HSE predicts that In3Ga5P2As6 (space group R3m) (+1.6% (0001) biaxial strain, out-of-plane dimension fixed) has a theoretical E_g^dir of 0.516 eV, a ΔE vs. the undeformed cell of 6.202 meV/atom and a mean in-plane stress (negative in compression) of 2.462 GPa.